Within LDA, monoclinic Nb₂HfC₃ [#12] (C2/m order with 39% unlike pairs) is found to have a DOS within ~0.4 eV of E_F of 0.314 states/eV per atom.
monoclinic NbVAs₂Cl₂ [#10] (+3% biaxial strain in the (010) plane, other dimensions held) was studied in r²SCAN (remark: doubtful: the average over energy may be far from the value at the Fermi level itself, and can even change the other way), where its DOS within ~0.4 eV of E_F equals 0.342 states/eV per atom.
Within PBEsol, hexagonal Zr₆BSnSi [#190] (remark: doubtful) is found to have a DOS within ~0.4 eV of E_F of 0.716 states/eV per atom.
trigonal TaC [#156] (at 4 GPa) was studied in r²SCAN, where its DOS within ~0.4 eV of E_F equals 0.370 states/eV per atom.